ordered Hf0.5Zr0.5O2 in P-1, No. 2, Ca substituting for Hf, an ordered alloy, with the pure elements as reservoirs
functional: rev-vdW-DF2 with HSE06 band edges
remark: not checked against measurements
ΔH_f (E_F = E_VBM + E_g/2): 3.25 eV
ground-state defect charge for E_F − E_V = E_g/2: -2 e

amorphous indium gallium zinc oxide with an atomic ratio of In:Ga:Zn = 3:2:1, Ga atom (bonded to 4 O; 3.73 Å from the defect) at an O vacancy holding one H (charge +1; as H on metal; the missing O was bonded to 1 In, 1 Ga and 2 Zn; nearest metals Ga at 1.9 Å, Zn at 2.3 Å, In at 2.5 Å, Zn at 2.6 Å and Ga at 3.2 Å)
functional: DFT-r2SCAN
remark: such values missed their lab check; a learned potential made the glass; includes a lasting rearrangement of the glass
nuclear quadrupole coupling constant C_Q of ⁷¹Ga: -22.2 MHz
η_Q: 0.41

O vacancy near the interface of HfO2/SiO2 on Si(001) (model 2), 0.3 Å into the amorphous HfO2 from interface 3, the second interface of SiO2 with HfO2, at a site bonded to 3 Hf
functional: HISS
remark: one site in one model; one charge is only metastable; the defect moves or rebonds away from this site; not converged with the cell's size; a lower structure may be missing; the same calculation in HSE06 missed its lab check
thermodynamic charge-state transition energy (+2/+1) from the top of the silicon valence band: 3.34 eV

hydroxylated m-HfO2(-111) with terminal and bridging OH coverages of 2.3 and 2.3 nm⁻², O atom (bonded to N, and to Hf of the surface) of intact adsorbed Co(CO)3(NO), coverage 0.76 per nm²
functional: r2SCAN ΔSCF on r2SCAN+rVV10 geometries
remark: its lab check passed, but had no case like this; a bond of the surface opens
O 1s BE (vs. E_vac of the adsorbate-free surface, one-point calibration to experiment): 537.88 eV
O 1s CLS relative to the substrate component: 2.68 eV
initial-state O 1s chemical shift referenced to the substrate signal: 2.75 eV
ΔBE_final(O 1s) vs. substrate peak: -0.07 eV

Ta substituting for Al at the Σ3 (111)[1-10] symmetric tilt grain boundary in CsCl-type RuAl, 3.24 solute atoms per nm²
functional: r2SCAN + Landauer transport
remark: this method missed its lab check on pure metals' clean boundaries; the solute hardly binds there; the solute's site lies off the boundary plane; may not be converged
solute-induced increase in specific grain boundary resistance: -0.13 fΩ m²
ASR (area-specific resistance): 1.38 fΩ m²
average electron reflection coefficient: 65.7 %
Landauer G/A: 0.4764 ×10¹⁵ S/m²

Be atom inserted into amorphous Hf41Si11N48, relaxed from the largest voids, mean over sites
functional: DFT-r2SCAN
remark: not checked against measurements; a learned potential made the glass
solution energy relative to bulk Be: 0.32 eV

otherwise H-covered 3C-SiC(001)-2×1, reaction SiH3* + H* → SiH2* + H2(g) (elimination from an adsorbed fragment; the group's H leaves with the other site's H) at the two atoms of one dimer (Si-SiH3 and Si-H), 1.52 nm² cell
functional: transition-state theory on RPBE//r2SCAN+rVV10
remark: not checked against measurements
log10(k/s⁻¹) at 1100 °C: 3.6
log10(k/s⁻¹) at 1350 °C: 5.1
log10(k/s⁻¹) at 1600 °C: 6.2

amorphous InGaZnO4 of low density (5.24 g/cm³), O atom (bonded to 2 In and 1 Zn; 2.94 Å from the defect) at an O vacancy holding two H (charge 0; as two H on metals; the missing O was bonded to 1 In, 1 Ga and 1 Zn; nearest metals Ga at 1.7 Å, Zn at 2.0 Å, In at 2.6 Å, Zn at 3.0 Å and In at 3.6 Å)
functional: LAK on r2SCAN geometries
remark: such values missed their lab check; a learned potential made the glass; includes a lasting rearrangement of the glass; the sign means little, as η is near 1
¹⁷O C_Q: -5.52 MHz